{"formula": "NiPd2Te2", "sg": "Ibam", "xc": "r²SCAN", "minimum over directions of the r2SCAN phonon-limited resistivity ρ at 300 K [uOhm cm]": 33.67, "ratio of the largest to the smallest principal resistivity calculated with r2SCAN": 1.23, "phonon contribution to the resistivity at 77 K (Ziman formula, r2SCAN meta-GGA) [uOhm cm]": 7.74, "temperature coefficient of resistivity (TCR) due to electron-phonon scattering at 300 K, calculated with r2SCAN [% per K]": 0.346, "electron mean free time in the Drude model at 300 K [fs]": 9.82, "unscreened plasma frequency ωp from the r²SCAN functional [eV]": 3.63}
{"formula": "monoclinic Al2Se5", "sg": "C2/m, No. 12", "xc": "rev-vdW-DF2", "theoretical monolayer Eg,dir − Eg [eV]": 0.10, "ionisation energy of a free-standing layer [eV]": 5.64, "vacuum potential step across an isolated monolayer [eV]": 0.00, "theoretical band gap increase from bulk to freestanding monolayer [eV]": 0.34, "areal magnetization of an isolated monolayer [μB per nm²]": 0}
{"formula": "monoclinic KSrAg2Te4", "sg": "Cc, No. 9", "xc": "HSE", "ΔEf [eV atom⁻¹]": -0.83}
{"formula": "rhombohedral HgInAsSe", "sg": "R3m, No. 160", "xc": "r2SCAN+rVV10", "remark": "without scattering by electrons", "lattice contribution to the thermal conductivity along a at 300 K (Boltzmann transport, r2SCAN functional) [W m-1 K-1]": 1.68, "BTE-calculated b-direction phonon thermal conductivity κph at 300 K in r2SCAN [W m-1 K-1]": 1.68, "c-axis lattice thermal conductivity at 300 K from the Boltzmann transport equation with r2SCAN [W m-1 K-1]": 1.01, "average lattice thermal conductivity κL at 300 K without isotope scattering (Boltzmann transport equation, r2SCAN) [W m-1 K-1]": 1.46, "maximum directional lattice thermal conductivity at 300 K from the Boltzmann transport equation with r2SCAN [W m-1 K-1]": 1.68}
{"formula": "tetragonal NiAl2", "sg": "I4/mmm, No. 139", "case": "(116) surface, NSP calculation", "xc": "r²SCAN", "vacuum work function [eV]": 4.57}
{"formula": "orthorhombic CuBe2", "sg": "Fddd, No. 70", "xc": "G₀W₀@r2SCAN", "G0W0 electron lifetime at 2 eV [fs]": 18.2, "λ_IMFP of electrons at an energy of 2 eV (G0W0) [nm]": 13.6, "λ_IMFP of electrons at an energy of 5 eV (G0W0) [nm]": 3.6, "G0W0 quasiparticle lifetime of holes 2 eV below the Fermi level [fs]": 12.5, "hole λ_inel (2 eV, G₀W₀) [nm]": 8.3}
{"formula": "CsGdSe4", "sg": "P4/nbm", "xc": "r2SCAN+rVV10", "bulk modulus [GPa]": 39}
{"formula": "triclinic TeSe3O", "sg": "P1, No. 1", "xc": "Boltzmann equation in r2SCAN+rVV10", "fraction of the phonon thermal conductivity carried by interband tunneling at 300 K (r2SCAN BTE) [%]": 25.76, "κL anisotropy (max/min) at 300 K from the r²SCAN phonon BTE": 1.32, "300 K lattice thermal conductivity (LTC) in the lowest-κ direction from r2SCAN Boltzmann transport calculations [W m-1 K-1]": 0.55, "⟨Γ/ω⟩ (phonon BTE, r2SCAN, 300 K) [%]": 7.33, "BTE-calculated mean phonon thermal conductivity κph at 300 K using the r²SCAN functional [W m-1 K-1]": 0.63}
{"formula": "monoclinic KLiZnO2", "sg": "C2/m, No. 12", "case": "(20-1) surface", "xc": "r2SCAN+rVV10", "specific surface energy [J/m²]": 0.58}
{"formula": "double perovskite Mn2CrSbO6", "xc": "HSE", "theoretical E_gap [eV]": 3.47}
{"formula": "cubic ZrW3N4", "sg": "Pm-3m, No. 221", "xc": "r2SCAN, for the best-conducting or the mean polarisation", "remark": "above a zero of ε1 at 4.77 eV that is too damped to count", "lowest plasmon energy for the most conductive or the average polarisation [eV]": 19.20}
{"formula": "rhombohedral Nd2Ga2Se", "sg": "R-3m, No. 166", "xc": "HSE", "remark": "4f levels left out", "theoretical E_gap [eV]": 0.00}
{"formula": "orthorhombic AuTl2Bi", "sg": "Cmcm, No. 63", "xc": "r2SCAN+rVV10", "elastic shear modulus [GPa]": 5, "E-modulus [GPa]": 15}
{"formula": "3R-YCuO2", "xc": "HSE", "theoretical E_gap [eV]": 3.92, "measured": "YCuO2 (phase not stated): optical gap 3.5 eV"}
{"formula": "rhombohedral SrPb3S4", "sg": "R-3m, No. 166", "xc": "r²SCAN", "elastic shear modulus [GPa]": 32, "E-modulus [GPa]": 81}
{"formula": "CdGe2O5", "sg": "P-1", "xc": "the Bethe-Salpeter equation for an X-ray absorption spectrum (on r2SCAN's bands)", "remark": "at one of O's 5 sites", "BSE absorption cross-section at the first O K-edge peak [Mb]": 2.39}